crystal; case; method; remark; adsorption energy (negative if bound) [eV]
C2H6 adsorbed on bare GaAs(110); coverage 0.74 per nm², intact; RPBE-D3//r2SCAN+rVV10; the same calculation in r2SCAN+rVV10 missed its lab check; -0.23